{"compound": "tetragonal BaSrHgSn", "space_group": "#123", "system": "2/2 superlattice", "method": "PET-MAD-S 1.6 (machine-learned potential)", "mean atomic volume [A^3/atom]": 34.4}